Simulation summary

r2SCAN predicts that ZrAg<sub>3</sub>F<sub>10</sub> in P-3m1, #164 has an E<sub>form</sub> of -2.14 eV/atom.